LaMgAuIn [F-43m]
functional: r2SCAN meta-GGA
elastic constant (C11): 81.7 GPa
elastic constant (C12): 55.3 GPa
elastic constant (C44): 13.7 GPa